{"formula": "PdK2Br2F2", "sg": "Cmmm", "xc": "r2SCAN+rVV10", "theoretical density [g/cm^3]": 3.91, "E_hull (compound itself excluded from the hull) [meV/atom]": 24, "cohesive energy [eV atom⁻¹]": 3.42}
{"formula": "VZn2BiO6", "sg": "P-1", "xc": "r2SCAN", "theoretical density [g/cm^3]": 6.22, "E_hull (compound itself excluded from the hull) [meV/atom]": 3, "cohesive energy [eV atom⁻¹]": 4.62}
{"formula": "Pd7Li", "sg": "Fm-3m", "xc": "PBE", "theoretical density [g/cm^3]": 10.42, "E_hull (compound itself excluded from the hull) [meV/atom]": -40, "cohesive energy [eV atom⁻¹]": 3.62, "DOS at E_F [per eV per atom]": 1.81}
{"formula": "La2O2(O2)", "sg": "C2/m", "xc": "r2SCAN", "theoretical density [g/cm^3]": 6.10, "E_hull (compound itself excluded from the hull) [meV/atom]": -67, "cohesive energy [eV atom⁻¹]": 6.35}
{"formula": "HgPtO2", "sg": "P21/c", "case": "no spin", "xc": "r2SCAN+D4", "theoretical density [g/cm^3]": 11.98}
{"formula": "VScF6", "sg": "R-3", "xc": "r2SCAN+U", "theoretical density [g/cm^3]": 3.10, "E_hull (compound itself excluded from the hull) [meV/atom]": 2}
{"formula": "beta-HfNBr", "sg": "R-3m", "xc": "r2SCAN+D4", "theoretical density [g/cm^3]": 8.12, "E_hull (compound itself excluded from the hull) [meV/atom]": -153}
{"formula": "Heusler Ga2IrLi", "xc": "r2SCAN", "theoretical density [g/cm^3]": 10.27, "E_hull (compound itself excluded from the hull) [meV/atom]": -9, "cohesive energy [eV atom⁻¹]": 4.13, "DOS at E_F [per eV per atom]": 0.36}
{"formula": "AlGaS3", "sg": "Cc", "xc": "r2SCAN", "theoretical density [g/cm^3]": 2.92, "E_hull (compound itself excluded from the hull) [meV/atom]": 9, "cohesive energy [eV atom⁻¹]": 4.08}
{"formula": "rubidium hexafluoroantimonate (RbSbF6)", "sg": "Cmcm", "xc": "PBE", "theoretical density [g/cm^3]": 2.18, "E_hull (compound itself excluded from the hull) [meV/atom]": 12, "cohesive energy [eV atom⁻¹]": 3.84}
{"formula": "TcOsLaO6", "sg": "P-31c", "xc": "r2SCAN", "theoretical density [g/cm^3]": 7.05, "E_hull (compound itself excluded from the hull) [meV/atom]": 15, "cohesive energy [eV atom⁻¹]": 6.01}
{"formula": "MoNaF4", "sg": "P2/c", "xc": "r2SCAN", "theoretical density [g/cm^3]": 3.93, "E_hull (compound itself excluded from the hull) [meV/atom]": 26, "cohesive energy [eV atom⁻¹]": 4.43}
{"formula": "ZnS2O7", "sg": "C2", "xc": "PBE", "theoretical density [g/cm^3]": 2.88, "E_hull (compound itself excluded from the hull) [meV/atom]": 39, "cohesive energy [eV atom⁻¹]": 4.16}
{"formula": "3R-gallium monoselenide", "xc": "rev-vdW-DF2", "theoretical density [g/cm^3]": 4.93, "E_hull (compound itself excluded from the hull) [meV/atom]": -68, "measured": "GaSe (hexagonal): density = 5.03 g/cm³ (300 K)"}
{"formula": "lithium yttrium bromide (Li3YBr6)", "sg": "C2/c", "xc": "r2SCAN+rVV10", "theoretical density [g/cm^3]": 3.84, "E_hull (compound itself excluded from the hull) [meV/atom]": 5, "cohesive energy [eV atom⁻¹]": 3.70}
{"formula": "Fe5O6Cl3", "sg": "P-3m1", "xc": "r2SCAN", "theoretical density [g/cm^3]": 3.36, "E_hull (compound itself excluded from the hull) [meV/atom]": 159, "cohesive energy [eV atom⁻¹]": 4.52, "DOS at E_F [per eV per atom]": 0.14}
{"formula": "Cu3O4", "sg": "P4/m", "xc": "r2SCAN", "theoretical density [g/cm^3]": 4.84, "cohesive energy [eV atom⁻¹]": 3.93}
{"formula": "Co15Mo2Y2", "sg": "R-3m", "xc": "r2SCAN", "theoretical density [g/cm^3]": 8.41, "E_hull (compound itself excluded from the hull) [meV/atom]": 48, "cohesive energy [eV atom⁻¹]": 4.78, "DOS at E_F [per eV per atom]": 0.71}
{"formula": "InNaCs2H6", "sg": "R-3m", "xc": "r2SCAN", "theoretical density [g/cm^3]": 3.79, "E_hull (compound itself excluded from the hull) [meV/atom]": 10, "cohesive energy [eV atom⁻¹]": 2.09}
{"formula": "TlHg3Ba", "sg": "I4mm", "xc": "r2SCAN", "theoretical density [g/cm^3]": 10.36, "cohesive energy [eV atom⁻¹]": 1.47, "DOS at E_F [per eV per atom]": 0.53}
{"formula": "PdKI3", "sg": "P2/m", "xc": "r2SCAN+rVV10", "theoretical density [g/cm^3]": 4.27, "E_hull (compound itself excluded from the hull) [meV/atom]": 76, "cohesive energy [eV atom⁻¹]": 2.71}
{"formula": "titanium disulphide (TiS2)", "sg": "Pa-3", "xc": "PBE", "theoretical density [g/cm^3]": 3.43, "E_hull (compound itself excluded from the hull) [meV/atom]": 321, "cohesive energy [eV atom⁻¹]": 4.78, "DOS at E_F [per eV per atom]": 0.32, "measured": "TiS2 (CdI2 type, P-3m1): cohesive energy = 326.2 kcal/mol; TiS2 (P-3m1): density = 3.22 g/cm³ (293 K)"}
{"formula": "VIn2I4", "sg": "Pbam", "xc": "PBE", "theoretical density [g/cm^3]": 4.67, "E_hull (compound itself excluded from the hull) [meV/atom]": 35, "cohesive energy [eV atom⁻¹]": 2.63}
{"formula": "NiMnO4H2", "sg": "P21/c", "xc": "r2SCAN", "theoretical density [g/cm^3]": 4.95, "E_hull (compound itself excluded from the hull) [meV/atom]": 26, "cohesive energy [eV atom⁻¹]": 4.45}